Q: What does HSE06 hybrid DFT give for a (110) slab of Ag4Sc in #87 (13.8 Å film)?
A: The DOS near E_F (about ±0.2 eV) is 0.441 states/eV per atom.

Task: estimate the MS-B86bl result for a (110) slab of InHf5 in #123 (8.8 Å film).
Answer: DOS near E_F (about ±0.2 eV) 1.120 states/eV per atom

Q: What does r2SCAN+SOC give for the (001) surface of Mo3Al2C in P4132 (3.4 Å film)?
A: The DOS near E_F (about ±0.2 eV) is 0.758 states/eV per atom.

Task: estimate the vdW-DF result for the (110) surface of AuSn4Sb2 in C2/m (7.9 Å film).
Answer: DOS near E_F (about ±0.2 eV) 0.352 states/eV per atom

Q: What does r2SCAN meta-GGA give for a (0001) slab of RhIr2Sc4 in #166 (21.9 Å film)?
A: The DOS near E_F (about ±0.2 eV) is 0.544 states/eV per atom.

Q: What does v2-sregTM give for the (11-20) surface of PdPtGe in P3m1 (4.1 Å film) (remark: doubtful)?
A: The DOS near E_F (about ±0.2 eV) is 0.614 states/eV per atom.

Q: What does DFT-LDA give for a (10-11) slab of Ga6Cu8Ni in #148 (11.0 Å film)?
A: The DOS near E_F (about ±0.2 eV) is 0.347 states/eV per atom.

Task: estimate the DFT (PBEsol) result for a (10-10) slab of Ag3Au2La4 in #164 (8.8 Å film).
Answer: DOS near E_F (about ±0.2 eV) 0.829 states/eV per atom

Q: What does DFT (PBEsol) give for a (11-20) slab of NbHfCN in #156 (6.2 Å film)?
A: The DOS near E_F (about ±0.2 eV) is 0.612 states/eV per atom.

Q: What does HSEsol give for CuNi3Co6 in #38?
A: The DOS near E_F (about ±0.2 eV) is 0.230 states/eV per atom, the spin polarization near the Fermi level is -8.33 % and the highest spin magnetic moment among all atomic sites is 2.147 Bohr magnetons.

Task: estimate the r2SCAN meta-GGA result for a (11-20) film of LaHg2 (about 8 Å thick, with Cu for the outermost Hg).
Answer: DOS near E_F (about ±0.2 eV) 0.922 states/eV per atom

Task: estimate the DFT (PBEsol) result for a (100) slab of CuCoTi6 in #139 (10.5 Å film).
Answer: DOS near E_F (about ±0.2 eV) 1.200 states/eV per atom

Task: estimate the N12 result for Fe2Ni3Cu in P4/mmm.
Answer: DOS near E_F (about ±0.2 eV) 0.736 states/eV per atom, spin polarization near the Fermi level -50.91 % and highest spin magnetic moment among all atomic sites 2.525 Bohr magnetons

Task: estimate the r2SCAN+SOC result for the (001) surface of CaAuGa in C2/m (10.7 Å film).
Answer: DOS near E_F (about ±0.2 eV) 0.383 states/eV per atom

Task: estimate the HSE06 hybrid DFT result for a (10-10) slab of GaNiPtSc in #186 (10.8 Å film).
Answer: DOS near E_F (about ±0.2 eV) 0.387 states/eV per atom

Q: What does r2SCAN meta-GGA give for a (110) slab of Al6Pd5 in #12 (11.0 Å film)?
A: The DOS near E_F (about ±0.2 eV) is 0.425 states/eV per atom.

Task: estimate the PBEsol+SOC result for CeCo2Ge2 in I4/mmm.
Answer: DOS near E_F (about ±0.2 eV) 1.525 states/eV per atom, highest spin magnetic moment among all atomic sites 0.370 Bohr magnetons and maximum absolute m_orb over all atomic sites 0.034 Bohr magnetons

Q: What does DFT-LDA give for an ultrathin sheet of CrV2S6 in #12 (1 layer)?
A: The DOS near E_F (about ±0.2 eV) is 0.715 states/eV per atom, the spin polarization near the Fermi level is -5.99 % and the highest spin magnetic moment among all atomic sites is 1.939 Bohr magnetons.

Q: What does DFT-LDA give for a (110) slab of VTa3 in #225 (4.5 Å film)?
A: The DOS near E_F (about ±0.2 eV) is 1.479 states/eV per atom.

Task: estimate the HISS result for a (100) slab of Al3Cu7 in #12 (19.2 Å film).
Answer: DOS near E_F (about ±0.2 eV) 0.222 states/eV per atom

Task: estimate the MS0 result for a (11-20) slab of AlAgZr in #194 (6.8 Å film).
Answer: DOS near E_F (about ±0.2 eV) 0.991 states/eV per atom

Task: estimate the DFT (PBEsol) result for Al5Cu in #47.
Answer: DOS near E_F (about ±0.2 eV) 0.347 states/eV per atom

Q: What does HSE12s give for a (101) slab of Y3Mg2 in #123 (10.9 Å film)?
A: The DOS near E_F (about ±0.2 eV) is 1.112 states/eV per atom.

Task: estimate the DFT (PBEsol) result for the (10-10) surface of TaIrCo in P63/mmc (7.3 Å film).
Answer: DOS near E_F (about ±0.2 eV) 0.699 states/eV per atom

Task: estimate the HISS result for Ta4FeCo in I422.
Answer: DOS near E_F (about ±0.2 eV) 0.592 states/eV per atom

Q: What does WC give for the (110) surface of Au5In in P2/m (5.7 Å film) (remark: doubtful: the cells may differ in a second way, such as a distortion that only some of them made, so their differences needn't come from the stated change)?
A: The DOS near E_F (about ±0.2 eV) is 0.245 states/eV per atom.

Task: estimate the r2SCAN+rVV10 result for the (10-10) surface of Fe2Co3Ga in P-3m1 (10.3 Å film).
Answer: DOS near E_F (about ±0.2 eV) 0.359 states/eV per atom, spin polarization near the Fermi level 2.72 % and highest spin magnetic moment among all atomic sites 3.199 Bohr magnetons

Task: estimate the HSE06 hybrid DFT result for the (100) surface of WRhPtNi in I-4m2 (7.6 Å film).
Answer: DOS near E_F (about ±0.2 eV) 0.676 states/eV per atom

Task: estimate the HSE06 hybrid DFT result for the (001) surface of Cs2AgF4 in I4/mmm (14.4 Å film).
Answer: DOS near E_F (about ±0.2 eV) 0.397 states/eV per atom

Q: What does HISS give for a (100) slab of V4N3 in #139 (8.1 Å film)?
A: The DOS near E_F (about ±0.2 eV) is 0.273 states/eV per atom.

Task: estimate the vdW-DF result for a (10-10) slab of LaSr2Te3 in #164 (11.9 Å film).
Answer: DOS near E_F (about ±0.2 eV) 0.517 states/eV per atom

Task: estimate the HSE06 hybrid DFT result for a (10-11) film of Ta5Nb2Ni6 (about 8 Å thick (on the ordered crystal's own axes), with Mo for the outermost Nb).
Answer: DOS near E_F (about ±0.2 eV) 0.701 states/eV per atom